DFT results

Crystal	Space group	Case	Theory	Remark	Result
Ta4Nb	I4/m	(001) surface, 8.2 Å film	r2SCAN+SOC	doubtful	density of states within about 0.2 eV of the Fermi energy 0.736 states/eV per atom
Sc3GeN2	P63/mmc	C substituting for N, 1 in 12	r2SCAN	-	density of states within about 0.4 eV of the Fermi energy 0.212 states/eV per atom
Na2FeSe2	Ibam	neutral Fe interstitial, 30-atom cell	HISS	not the ground state; doubtful: the cells may differ in a second way, such as a distortion that only some of them made, so their differences needn't come from the stated change	calculated maximum bandgap in the neighbourhood of the Fermi energy 1.780 eV; calculated occupied-unoccupied gap 1.780 eV
Ca2AgGa6Sn	P-4m2	neutral Sn-on-Ca antisite, 30-atom cell, from the pure elements	PBEsol	-	formation enthalpy 2.36 eV
AlCoNiCu	Pmmm	-	HSE03	-	calculated energy band gap 0.00 eV
Ca3Ga4Si2	C2/m	-	r2SCAN	-	unit-cell edge length a 11.39 Å; lattice parameter b 4.154 Å; cell length c 8.413 Å; mass density 3.831 g/cm^3; mean NN distance 2.657 Å; β (conventional cell) 97.48 °
Ga₈Al₄As₂BiSb₉	Pm	short dopant–dopant distance	r2SCAN	-	minimum distance between the two bismuth atoms 4.306 Å
TiRu₄Si₂Ge	Pmmm	-	mBEEF	-	volume per atom 12.9 Å³ per atom
CdI2-type VBr₂	P3̄m1	-	LDA	not the ground state	magnetic moment 1.00 μ_B/atom
V4MoMn5	P4/mmm	-	PBEsol	-	density of states within about 0.2 eV of the Fermi energy 0.513 states/eV per atom; VRH shear modulus G 117.8 GPa; polycrystalline Young's modulus (Hill) 308.3 GPa; elastic stiffness coefficient c11 490.2 GPa; elastic stiffness coefficient c12 141.0 GPa; elastic stiffness coefficient c13 168.9 GPa
In7AlP4As4	Cmm2	-	AK13	-	calculated maximum bandgap in the neighbourhood of the Fermi energy 1.384 eV; calculated occupied-unoccupied gap 1.384 eV
YCd2BiO6	R3	neutral Bi vacancy, 40-atom cell, from the pure elements	PBEsol	-	formation enthalpy 11.04 eV
CuZn₂AlS₄	I4̄2m	-	r2SCAN	-	unit-cell edge length a 5.342 Å; cell length c 10.63 Å
C15 TiCo2	Fd-3m	Ag substituting for Co, 1 in 16	HSE06	-	density of states within about 0.4 eV of the Fermi energy 0.894 states/eV per atom
ZrPdSb	Pnma	neutral Zr-on-Pd antisite defect (Zr_Pd), 24-atom supercell	LDA	-	density of states within about 0.4 eV of the Fermi energy 0.598 states/eV per atom
Zr₃NbC₂N₂	R3̄m	-	WC	-	density of states within about 0.4 eV of the Fermi energy 0.313 states/eV per atom